V3CrC4 (P4/mmm, #123) by DFT-HSE06 → bulk modulus B 352 GPa
Li2SiSeO6 (R3, #146) by PBE0+SOC → bulk modulus B 106 GPa
La2Sb2Te3 (R-3m) by rVV10 → bulk modulus B 30 GPa
Ca4PbBi2O2 (Pmm2, #25) by AM05 → bulk modulus B 54 GPa
Ag3Cu7 (C2/m, #12) by PET-MAD-S 1.6 (machine-learned potential) → bulk modulus B 119 GPa
Ru3Ni (Imm2, #44) by SevenNet-0 (machine-learned potential) → bulk modulus B 266 GPa
Mo3MnGa2C2 (P3m1, #156) by PET-OMat-S (machine-learned potential) → bulk modulus B 163 GPa
Hf3Zr3Ta2N2 (Fmmm, #69) by DFT-PBEsol → bulk modulus B 174 GPa
Y2Ni2O7 (Fd-3m) by BEEF-vdW → bulk modulus B 176 GPa
SrPdBr6 (R-3) by DFT-HSE06 → bulk modulus B 20 GPa
ScAl4N5 (Imm2, #44) by PET-OMAD-S (machine-learned potential) → bulk modulus B 182 GPa
Ta5WRu4 (P4/mmm, #123) by PET-OMat-S (machine-learned potential) (remark: doubtful: the cell is unstable against strain in DFT) → bulk modulus B 246 GPa